First-principles data

Crystal & System & Theory & Remark & Result \\
\hline
amorphous Al2O3 with 7.2 OH per nm² & O atom (bonded to H and C; accepting an H bond from O, donating an H bond to O) of intact adsorbed tBuCOOH, coverage 0.90 per nm² & HSE06 ΔSCF on r²SCAN+rVV10 geometries & one small patch, and a learned potential made the glass; the surface is metastable, as it has a lower form & binding energy Eb of the oxygen 1s level with respect to the vacuum level of the surface without adsorbates (calibrated to one measured line) 539.18 eV; O 1s binding energy shift relative to the substrate peak 3.19 eV \\
amorphous SiO₂ with a surface Si-CH₃ density of 4.1 nm⁻² & surface O atom (bonded to 2 Si; 2.8 Å below the adsorbate-free surface's top heavy atom) beside reacted RuO4 (turned into CH3O4Ru (with CH3 from the slab, on Si)), surface coverage 0.69 nm⁻² & r²SCAN ΔSCF on r²SCAN+rVV10 geometries & its lab check passed, but had no case like this; one small patch, and a learned potential made the glass; other products may be lower & binding energy Eb of the oxygen 1s level with respect to the vacuum level of the surface without adsorbates (calibrated to one measured line) 537.36 eV; O 1s binding energy shift relative to the substrate peak 0.02 eV; initial-state part of BE(O 1s) − BE(substrate O 1s) -0.11 eV; O 1s final-state shift vs. the substrate line 0.13 eV \\